## MgCl2(s) in R-3m, etch reaction MgCl2(s) + 2 HBr(g) → MgBr2(g) + 2 HCl(g)
ωB97M-V//r²SCAN+rVV10 results
remark: only r2SCAN+rVV10 has a lab check's verdict
energy change of the overall reaction per etched atom: 2.52 eV

## RuAl in #221, cleavage fracture on (111) planes, fracture surfaces ending in Ru and Al layers respectively, originally 0.86 Å apart
r2SCAN results
remark: r2SCAN probably overstates the clean faces' magnetism
largest magnetic moment on any atom after rigid separation by 0.8 Å: 0.38 Bohr magnetons
largest magnetic moment on any atom after rigid separation by 1.05 Å: 0.46 Bohr magnetons
largest magnetic moment on any atom after rigid separation by 1.4 Å: 0.50 Bohr magnetons
largest magnetic moment on any atom after rigid separation by 1.9 Å: 0.73 Bohr magnetons
largest magnetic moment on any atom after rigid separation by 2.6 Å: 1.06 Bohr magnetons
largest magnetic moment on any atom after rigid separation by 3.6 Å: 1.24 Bohr magnetons

## YCuSb2 in #129, cell and coordinates from the r²SCAN meta-GGA
HSE06 + Boltzmann transport with a constant mean free path results
remark: the same calculation in r2SCAN missed its lab check; the mean Hall coefficient's sign depends on the scattering that is assumed; so anisotropic that a polycrystal's value can lie far from the mean
ordinary Hall coefficient for B ∥ a and ωcτ ≪ 1 at 295 K (RH < 0 for electrons): 1.08 ×10⁻¹⁰ m³/C
ordinary weak-field Hall coefficient at 295 K with the field along the c axis (negative for electron-like carriers): 3.58 ×10⁻¹⁰ m³/C
orientation-averaged normal Hall coefficient at 295 K (low field, negative for n-type conduction): 1.91 ×10⁻¹⁰ m³/C

## the gas-phase reaction [GaH2(OEt)]2 → 2 GaH2(OEt)
a collision-limit estimate on ωB97M(2)//PBE0-D3(BJ) results
remark: not checked against measurements
common logarithm of an upper bound on the high-pressure-limit rate constant in s⁻¹ at 200 °C: -1.1
common logarithm of an upper bound on the high-pressure-limit rate constant in s⁻¹ at 300 °C: 2.6
common logarithm of an upper bound on the high-pressure-limit rate constant in s⁻¹ at 400 °C: 5.2